Simulation summary

- Cu2ZrTe2Se in C2/m: DFT-r2SCAN main component Vzz of the EFG tensor at Zr 3.50 ×10²¹ V/m², EFG asymmetry parameter η at the Zr site 0.99, modulus of the zirconium nuclear quadrupole coupling e²Qq/h 14.9 MHz, highest-frequency Zr NQR line 3.95 MHz, main component Vzz of the EFG tensor at Se 11.1 ×10²¹ V/m², EFG asymmetry parameter η at the Se site 0.65
- Rb3Ac3ThSe8 in R-3m: r²SCAN+rVV10 main component Vzz of the EFG tensor at Th 11.6 ×10²¹ V/m², EFG asymmetry parameter η at the Th site 0.00, modulus of the thorium nuclear quadrupole coupling e²Qq/h 871 MHz, highest-frequency Th NQR line 261 MHz
- Nb2PtSe4S2 in C2/m: r²SCAN+rVV10 main component Vzz of the EFG tensor at Nb 4.55 ×10²¹ V/m², EFG asymmetry parameter η at the Nb site 0.64, modulus of the niobium nuclear quadrupole coupling e²Qq/h 35.2 MHz, highest-frequency Nb NQR line 5.67 MHz, main component Vzz of the EFG tensor at S 6.66 ×10²¹ V/m², EFG asymmetry parameter η at the S site 0.06
- HfF4 in P42/m: DFT-r2SCAN main component Vzz of the EFG tensor at Hf -9.79 ×10²¹ V/m², EFG asymmetry parameter η at the Hf site 0.83, modulus of the hafnium nuclear quadrupole coupling e²Qq/h 798 MHz, highest-frequency Hf NQR line 158 MHz
- Sr2Pt4Ge3Bi in P-4m2: DFT-r2SCAN main component Vzz of the EFG tensor at Sr 1.97 ×10²¹ V/m², EFG asymmetry parameter η at the Sr site 0.47, modulus of the strontium nuclear quadrupole coupling e²Qq/h 14.5 MHz, highest-frequency Sr NQR line 2.38 MHz, main component Vzz of the EFG tensor at Bi -38.1 ×10²¹ V/m², EFG asymmetry parameter η at the Bi site 0.00
- K2GaCl4F in P4/mmm: r²SCAN+rVV10 main component Vzz of the EFG tensor at F 15.2 ×10²¹ V/m², EFG asymmetry parameter η at the F site 0.00
- MgRh3C in Pm-3m: DFT-r2SCAN main component Vzz of the EFG tensor at Mg 0.00 ×10²¹ V/m², main component Vzz of the EFG tensor at Rh 0.41 ×10²¹ V/m², EFG asymmetry parameter η at the Rh site 0.00, main component Vzz of the EFG tensor at C 0.00 ×10²¹ V/m²
- Sr2Au2SbP in P-6m2: r²SCAN+rVV10 main component Vzz of the EFG tensor at Sr -0.01 ×10²¹ V/m², main component Vzz of the EFG tensor at Sb -14.7 ×10²¹ V/m², EFG asymmetry parameter η at the Sb site 0.00, modulus of the antimony nuclear quadrupole coupling e²Qq/h 192 MHz, highest-frequency Sb NQR line 57.7 MHz, main component Vzz of the EFG tensor at P -8.82 ×10²¹ V/m²
- Zr2AsPS2 in Imm2: DFT-r2SCAN main component Vzz of the EFG tensor at Zr -2.35 ×10²¹ V/m², EFG asymmetry parameter η at the Zr site 0.61, modulus of the zirconium nuclear quadrupole coupling e²Qq/h 10.0 MHz, highest-frequency Zr NQR line 2.83 MHz, main component Vzz of the EFG tensor at As 18.3 ×10²¹ V/m², EFG asymmetry parameter η at the As site 0.59
- WMo2 in P-1: DFT-r2SCAN main component Vzz of the EFG tensor at W -2.59 ×10²¹ V/m², EFG asymmetry parameter η at the W site 0.98
- Y4Rh2CuGa in P4/mmm: DFT-r2SCAN main component Vzz of the EFG tensor at Ga -1.35 ×10²¹ V/m², EFG asymmetry parameter η at the Ga site 0.00, modulus of the gallium nuclear quadrupole coupling e²Qq/h 5.57 MHz, highest-frequency Ga NQR line 2.79 MHz
- Sc4PdCu2Ag in R-3m: DFT-r2SCAN main component Vzz of the EFG tensor at Pd 1.17 ×10²¹ V/m², EFG asymmetry parameter η at the Pd site 0.00, modulus of the palladium nuclear quadrupole coupling e²Qq/h 18.6 MHz, highest-frequency Pd NQR line 5.58 MHz, main component Vzz of the EFG tensor at Cu -0.01 ×10²¹ V/m², main component Vzz of the EFG tensor at Ag -1.38 ×10²¹ V/m²
- K2Zn2AsP in P-6m2: r²SCAN+rVV10 main component Vzz of the EFG tensor at K -1.57 ×10²¹ V/m², EFG asymmetry parameter η at the K site 0.00, modulus of the potassium nuclear quadrupole coupling e²Qq/h 2.29 MHz, highest-frequency K NQR line 1.15 MHz, main component Vzz of the EFG tensor at As -3.15 ×10²¹ V/m², EFG asymmetry parameter η at the As site 0.00
- Ca2FeO3Cl in P4/nmm: r²SCAN+U main component Vzz of the EFG tensor at Fe 4.87 ×10²¹ V/m², EFG asymmetry parameter η at the Fe site 0.00, main component Vzz of the EFG tensor at Cl -0.48 ×10²¹ V/m², EFG asymmetry parameter η at the Cl site 0.00, modulus of the chlorine nuclear quadrupole coupling e²Qq/h 0.958 MHz, highest-frequency Cl NQR line 0.479 MHz
- C28H32O4S2 in P-1: r²SCAN+rVV10 main component Vzz of the EFG tensor at S 16.8 ×10²¹ V/m², EFG asymmetry parameter η at the S site 0.56, modulus of the sulfur nuclear quadrupole coupling e²Qq/h 28.2 MHz, highest-frequency S NQR line 14.8 MHz
- YNbAsO in P4/nmm: DFT-r2SCAN main component Vzz of the EFG tensor at As -2.68 ×10²¹ V/m², EFG asymmetry parameter η at the As site 0.00, modulus of the arsenic nuclear quadrupole coupling e²Qq/h 20.1 MHz, highest-frequency As NQR line 10.1 MHz, main component Vzz of the EFG tensor at O 1.07 ×10²¹ V/m², EFG asymmetry parameter η at the O site 0.00
- ordered ZnGa1.5Al3.5 in P2/m: DFT-r2SCAN main component Vzz of the EFG tensor at Zn -2.37 ×10²¹ V/m², EFG asymmetry parameter η at the Zn site 0.09, modulus of the zinc nuclear quadrupole coupling e²Qq/h 6.98 MHz, highest-frequency Zn NQR line 2.09 MHz
- C3H9Cl3GaOP in Cc: r²SCAN+rVV10 main component Vzz of the EFG tensor at O 12.1 ×10²¹ V/m², EFG asymmetry parameter η at the O site 0.24, modulus of the oxygen nuclear quadrupole coupling e²Qq/h 7.50 MHz, highest-frequency O NQR line 2.22 MHz
- RbPbCrCl6 in P312: r²SCAN+U+rVV10 main component Vzz of the EFG tensor at Cr 0.011 ×10²¹ V/m², EFG asymmetry parameter η at the Cr site 0.09, modulus of the chromium nuclear quadrupole coupling e²Qq/h 0.038 MHz, highest-frequency Cr NQR line 0.019 MHz, main component Vzz of the EFG tensor at Cl 10.4 ×10²¹ V/m², EFG asymmetry parameter η at the Cl site 0.73
- VNi12Sb3 in P4/mmm: DFT-r2SCAN main component Vzz of the EFG tensor at V 1.08 ×10²¹ V/m², EFG asymmetry parameter η at the V site 0.00, modulus of the vanadium nuclear quadrupole coupling e²Qq/h 1.36 MHz, highest-frequency V NQR line 0.292 MHz
- beta-NaHSO4: DFT-r2SCAN main component Vzz of the EFG tensor at Na 0.40 ×10²¹ V/m², EFG asymmetry parameter η at the Na site 0.87, modulus of the sodium nuclear quadrupole coupling e²Qq/h 1.01 MHz, highest-frequency Na NQR line 0.565 MHz, main component Vzz of the EFG tensor at H 2.89 ×10²¹ V/m², EFG asymmetry parameter η at the H site 0.16
- ScNiBC in P4/nmm: DFT-r2SCAN main component Vzz of the EFG tensor at Sc 1.18 ×10²¹ V/m², EFG asymmetry parameter η at the Sc site 0.00, modulus of the scandium nuclear quadrupole coupling e²Qq/h 6.28 MHz, highest-frequency Sc NQR line 1.35 MHz, main component Vzz of the EFG tensor at Ni 4.96 ×10²¹ V/m², EFG asymmetry parameter η at the Ni site 0.00
- CaYBiSe4 in P2/m: r²SCAN+rVV10 main component Vzz of the EFG tensor at Bi 14.2 ×10²¹ V/m², EFG asymmetry parameter η at the Bi site 0.09, modulus of the bismuth nuclear quadrupole coupling e²Qq/h 145 MHz, highest-frequency Bi NQR line 24.1 MHz
- LiHgNpO5 in C2/c: DFT-r2SCAN main component Vzz of the EFG tensor at Li 0.103 ×10²¹ V/m², EFG asymmetry parameter η at the Li site 0.60, modulus of the lithium nuclear quadrupole coupling e²Qq/h 0.099 MHz, highest-frequency Li NQR line 0.052 MHz, main component Vzz of the EFG tensor at Np 117 ×10²¹ V/m², EFG asymmetry parameter η at the Np site 0.12